Simulation summary

Task: estimate the result of a mean-field microkinetic model on r2SCAN+rVV10//rev-vdW-DF2 (worse than guessing on published processes) for thermal ALD of rhodium on the (111) surface of Rh from (methylcyclopentadienyl)(1,3-cyclohexadiene)rhodium and then O₂ (doses: 10 Pa for 2 s then 100 Pa for 10 s, with 5 s purges, chd: 1,3-cyclohexadiene) (remark: this model missed its lab check; depends on steps whose barriers are unknown; the model has no sink for the precursor's carbon, so any that stays limits growth; the slab's lower magnetic state isn't used; self-limited growth, with solid C favoured).
Answer: net areal density of Rh atoms added per cycle at 200 °C 2.3 atoms/nm²